First-principles data

We ran LDA (VWN) on SSeSn$_2$ (space group P4/mmm) (remark: doubtful: it includes the strain energy of another functional's geometry) and found that its formation energy referenced to the Fm$\bar{3}$m phases of SnSe and SnS is 13.98 meV per atom.